compound, symmetry, theory, net spin moment [μ_B/atom]
La2Zn4ThO4S5, P-4m2, r²SCAN, 0.00
Zr3CuBe5, P-62m, MS2, 0.00
RhBe2Al, Fm-3m, r²SCAN, 0.00
TaNi12Si3, Im-3m, r²SCAN, 0.00